DFT results

When the reaction RuO4 → RuO3* + O* at a full inhibitor layer of ethanol (bound by EtOH → C2H5O* + ½ H2; 5.7 per nm²) on clean Ru(0001) (10 Pa gas pressure, 1.57 nm² cell) is calculated with transition-state theory on optB88-vdW//r²SCAN+rVV10 (remark: not checked against measurements; a higher saddle may lie on the way; from a constrained structure, not a true saddle; its electronic state is in doubt; the inhibitors move aside, over an unknown barrier; with estimated vibrations), the lg of the reactive collision probability at the surface at 250 °C is 0.0.
We ran transition-state theory on HSE06-D3(BJ)//r²SCAN+rVV10 on the reaction O-H* + AlMe2(OiPr) → O-AlMe2* + iPrOH (AlMe2(OiPr) = isopropoxodimethylaluminium) on amorphous Al₂O₃ with 7.2 OH/nm² (10 Pa gas pressure, 1.11 nm² cell) (remark: r2SCAN+rVV10 missed its lab check on sticking probabilities; an unconfirmed saddle; one patch of a glass that a learned potential made; the slab has a lower form; with estimated vibrations) and found that its lg of the reactive collision probability at the surface at 250 °C is 0.0.